α-Al2O3 in R-3c, vanadium (V, which isn't a vacancy) on Al's site, net spin 1 μB at charge +1 and 2 μB at charge 0 by HSE06 hybrid DFT (remark: such barriers missed their lab check, and real ones can be far lower) -> Marcus capture barrier (hole capture at charge 0) 0.42 eV
AlN, substitutional arsenic on the aluminum site, N↑ − N↓ equivalent to 0 μB at q = +2 and 1 μB at q = +1 by DD-r²SCAN (remark: one charge is never the lowest (negative U); such barriers missed their lab check, and real ones can be far lower) -> Marcus capture barrier (electron capture at charge +2) 0.12 eV, classical capture barrier from the configuration-coordinate curves (hole capture at charge +1) 0.95 eV, Marcus capture barrier (hole capture at charge +1) 0.93 eV
beta-Ga2O3 in C2/m, substitutional selenium on the oxygen site, O sublattice position coordinated by 3 Ga atoms, mean separation 1.91 Å, total spin magnetization 1 μB (charge state +3), 0 μB (charge state +2) by r2SCAN meta-GGA (remark: one charge is never the lowest (negative U); from an extrapolated curve; such barriers missed their lab check, and real ones can be far lower) -> Marcus capture barrier (electron capture at charge +3) 1.01 eV
baddeleyite-type HfO2, complex formed by substitutional silicon on the hafnium site and substitutional carbon on the oxygen site, O sublattice position coordinated by 4 Hf atoms, mean separation 2.20 Å, total spin magnetization 0 μB (charge state 0), 1 μB (charge state -1) by HSE06 hybrid DFT (remark: it has rearranged away from the named sites; one charge is never the lowest (negative U); a lower electronic state was found; one vibration describes it poorly; the host also self-traps holes; from an extrapolated curve; such barriers missed their lab check, and real ones can be far lower) -> Marcus capture barrier (hole capture at charge -1) 0.08 eV
anatase TiO2, substitutional nitrogen on the oxygen site, N↑ − N↓ equivalent to 0 μB at q = +7 and 1 μB at q = +6 by HSE06 hybrid DFT (remark: it has rearranged away from the named sites; the same atoms are lower as another defect; one charge is never the lowest (negative U); an unsure charge correction; one vibration describes it poorly; the host also self-traps holes; from an extrapolated curve; such barriers missed their lab check, and real ones can be far lower) -> Marcus capture barrier (hole capture at charge +6) 0.00 eV
4H-SiC, complex formed by an interstitial oxygen atom and a silicon vacancy, h configuration on the Si sublattice, M(q = 0) = 0 μ_B, M(q = -1) = 1 μ_B by HSE06 hybrid DFT (remark: the same atoms are lower as another defect; the spin is unsure; may be a broken-symmetry spin state; such barriers missed their lab check, and real ones can be far lower) -> Marcus capture barrier (hole capture at charge -1) 1.27 eV
GaN, complex formed by a nitrogen vacancy and substitutional zinc on the gallium site, N↑ − N↓ equivalent to 0 μB at q = +2 and 1 μB at q = +1 by DD-r²SCAN (remark: one charge is never the lowest (negative U); such barriers missed their lab check, and real ones can be far lower) -> Marcus capture barrier (electron capture at charge +2) 0.64 eV, classical capture barrier from the configuration-coordinate curves (hole capture at charge +1) 0.03 eV, Marcus capture barrier (hole capture at charge +1) 0.02 eV
diamond cubic Si in Fd-3m, N on Si's site next to Zn on Si's site, net spin 1 μB at charge 0 and 0 μB at charge -1 by HISS (remark: such barriers missed their lab check, and real ones can be far lower) -> Marcus capture barrier (electron capture at charge 0) 1.03 eV, Marcus capture barrier (hole capture at charge -1) 0.04 eV
monoclinic ZrO2 in P2_1/c, substitutional palladium on the zirconium site, net spin moment: 2 μB for charge +2, 1 μB for charge +1, metastable defect configuration for charge +2 by HSE06 hybrid DFT (remark: the same atoms are lower as another defect; the host also self-traps holes; from an extrapolated curve; such barriers missed their lab check, and real ones can be far lower) -> Marcus capture barrier (hole capture at charge +1) 0.14 eV